When Cr5NiS8 (space group P-1) is calculated with PBEsol+DMFT (remark: not the ground state), the largest screened d-shell local moment in the paramagnetic phase is 2.825 μ_B and the largest equal-time local magnetic moment of any d shell is 3.126 μ_B.

When MnSn4Te5 (space group I4) is calculated with PBEsol+DMFT (remark: not the ground state), the largest screened d-shell local moment in the paramagnetic phase is 4.776 μ_B and the largest equal-time local magnetic moment of any d shell is 4.801 μ_B.

When YCu2O4 (space group I41/a) is calculated with PBEsol+DMFT, the largest screened d-shell local moment in the paramagnetic phase is 0.325 μ_B, the largest equal-time local magnetic moment of any d shell is 0.864 μ_B and the effective mass enhancement is 2.114.

When Re substituting for W in Ti3WAl2 (space group P4/mmm) (1 in 4) is calculated with PBEsol+DMFT, the largest screened d-shell local moment in the paramagnetic phase is 0.281 μ_B and the largest equal-time local magnetic moment of any d shell is 1.675 μ_B.

When an IrNi2Rh(100) slab (space group I-4m2) (film thickness 3.6 Å) is calculated with PBEsol+DMFT, the largest screened d-shell local moment in the paramagnetic phase is 0.385 μ_B, the largest equal-time local magnetic moment of any d shell is 1.288 μ_B and the effective mass enhancement is 1.617.

When the Si_Co defect in L21 Co2FeGa (site fraction 1/16) is calculated with PBEsol+DMFT, the largest screened d-shell local moment in the paramagnetic phase is 2.575 μ_B and the largest equal-time local magnetic moment of any d shell is 2.778 μ_B.

When FeNiCu2 (space group P4mm) is calculated with PBEsol+DMFT, the largest screened d-shell local moment in the paramagnetic phase is 2.220 μ_B and the largest equal-time local magnetic moment of any d shell is 2.565 μ_B.

We ran PBEsol+DMFT on the neutral Zn_Bi defect (site 1 of 2) in Bi2MnO6Zn (space group R3) (calculated in a cell of 30 atoms) and found that its largest screened d-shell local moment in the paramagnetic phase is 2.937 μ_B and its largest equal-time local magnetic moment of any d shell is 3.139 μ_B.

When β-MoGe2 (space group I4/mmm) is calculated with PBEsol+DMFT, the largest screened d-shell local moment in the paramagnetic phase is 0.059 μ_B and the largest equal-time local magnetic moment of any d shell is 1.709 μ_B.

We ran PBEsol+DMFT on B2 RuV (space group Pm-3m) and found that its largest screened d-shell local moment in the paramagnetic phase is 0.451 μ_B and its largest equal-time local magnetic moment of any d shell is 1.889 μ_B.

When TiNiCuAl (space group F-43m) is calculated with PBEsol+DMFT, the largest screened d-shell local moment in the paramagnetic phase is 0.110 μ_B, the largest equal-time local magnetic moment of any d shell is 1.637 μ_B and the effective mass enhancement is 1.201.

We ran PBEsol+DMFT on ordered TiIn0.5Al0.5 (space group P4/mmm) and found that its largest screened d-shell local moment in the paramagnetic phase is 0.320 μ_B, its largest equal-time local magnetic moment of any d shell is 1.669 μ_B and its effective mass enhancement is 1.330.